Calculated properties

1. a parallel bilayer of WSi2N4 midway between AbBcBbA BcCaCcB and AbBcBbA CaAbAaC stacking, sites lettered from the bottom, anions in capitals, in an applied vertical field D/ε0, positive upward, atoms held fixed: DFT-LDA (remark: not checked against measurements) energy relative to AbBcBbA BcCaCcB stacking at 2 V/nm 11.07 meV per unit cell